Simulation summary

We ran DFT (PBE) on LuPt2B (space group P6222) and found that its G-modulus is 52.7 GPa and its E-modulus is 143 GPa. Experimentally, CrSi2 (P6222) has a shear modulus of 147 GPa and a Young's modulus of 354.6 GPa. When C40 CrSi2 is calculated with DFT (PBE), the G-modulus is 157 GPa and the E-modulus is 372 GPa.